Simulation summary

At the HSE06 level, a Si dangling bond back-bonded to three Si atoms near the HfO2/Si(001) interface (0.7 Å into the Si from interface 2, the lower (001) face of Si against HfO2, total charge 0, reaction: Si• + H2S → Si-SH + H) (remark: one path at one site in one model; the released atom ends up bonded, not free; the reactants have a lower arrangement; not checked against measurements) shows a total-energy change from initial to final state of -0.70 eV.